First-principles data

Task: estimate the DFT (r2SCAN) result for monoclinic Rh₇Sn₃ in C2/m (under uniaxial strain of -3% in the [010] direction).
Answer: largest Sn–ligand distance in the first coordination shell 3.167 Å and average transverse strain 1.181 %